First-principles data

When Zr at the Σ9 (111)/(-1-15)[1-10] asymmetric tilt grain boundary in fcc Cu (substituting for Cu 1.0 Å from the boundary plane, one solute atom per 1.00 nm²) is calculated with r2SCAN meta-GGA (remark: this method missed its lab check), the segregation energy relative to a substitutional site in bulk Cu (negative = favorable segregation) is -0.64 eV.